Simulation summary

NiZrGe (space group No. 129), under 10 GPa pressure / optPBE-vdW / V/N: 15.2 Å^3/atom